Computed values

Q: What does PBE+D3(BJ) give for AuGaSTe (#160) (at 1.5 GPa)?
A: The electronic DOS in a window of about ±0.2 eV centered on the Fermi energy is 0.114 states/eV per atom.

Q: What does PBE give for Re2Cr (#164) (+2.4% biaxial strain in the (10-10) plane, other dimensions held)?
A: The electronic DOS in a window of about ±0.2 eV centered on the Fermi energy is 1.181 states/eV per atom, the elastic strain energy is 33.18 meV atom⁻¹ and the avg. in-plane stress (+ = tension) is 15.27 GPa.

Q: What does PBEsol give for LiMg2 (P63/mmc) (+2% uniaxial strain along [0001], other dimensions held) (remark: doubtful)?
A: The electronic DOS in a window of about ±0.2 eV centered on the Fermi energy is 0.388 states/eV per atom.

Task: estimate the PBE result for tetragonal BaFe2As2 (I4/mmm) (remark: doubtful).
Answer: electronic DOS in a window of about ±0.2 eV centered on the Fermi energy 0.636 states/eV per atom

Q: What does r2SCAN give for TaNbN2 (#26)?
A: The electronic DOS in a window of about ±0.2 eV centered on the Fermi energy is 0.275 states/eV per atom.

Task: estimate the LAK result for Pb2CGe (#115).
Answer: electronic DOS in a window of about ±0.2 eV centered on the Fermi energy 0.333 states/eV per atom and ⟨vF⟩ 4.238 10⁵ m/s

Q: What does PBE give for CoFe (#187) (remark: doubtful)?
A: The electronic DOS in a window of about ±0.2 eV centered on the Fermi energy is 1.864 states/eV per atom and the ⟨vF⟩ is 2.381 10⁵ m/s.

Q: What does PBEsol give for Mn6O (P-31m)?
A: The electronic DOS in a window of about ±0.2 eV centered on the Fermi energy is 1.147 states/eV per atom.